Simulation summary

We ran r²SCAN on Sr2Pd6SnB (R-3m) and found that its magnitude of CQ(B) is 0.084 MHz and its maximum boron nuclear quadrupole resonance (NQR) frequency is 0.042 MHz. When LaRuSiN (P4/nmm) is calculated with r²SCAN, the magnitude of CQ(Ru) is 135 MHz, the maximum ruthenium nuclear quadrupole resonance (NQR) frequency is 40.6 MHz, the principal component of the electric field gradient at the silicon site is -0.53 ×10²¹ V/m², the silicon electric field gradient (EFG) asymmetry parameter is 0.00, the principal component of the electric field gradient at the nitrogen site is -1.00 ×10²¹ V/m² and the nitrogen electric field gradient (EFG) asymmetry parameter is 0.00. When Ba2CuIn7 (P-4m2) is calculated with r²SCAN, the magnitude of CQ(Cu) is 9.28 MHz and the maximum copper nuclear quadrupole resonance (NQR) frequency is 4.64 MHz. When La2CrC2 (P42/mnm) is calculated with r²SCAN, the magnitude of CQ(Cr) is 9.86 MHz and the maximum chromium nuclear quadrupole resonance (NQR) frequency is 4.95 MHz.